Computed values

HSE06 gives CuPt4(110) [I4/m] (film 8.6 angstroms in thickness) an E_vac − E_F of 5.49 eV.